Calculated properties

With r2SCAN, we obtain for ScO(OH) (space group I4/m, no. 87) a V/N of 12 Å3/atom.

Calculations on Ba6Ti4O13(O2) (space group Pm, no. 6) with r²SCAN+rVV10 yield a V/N of 14 Å3/atom.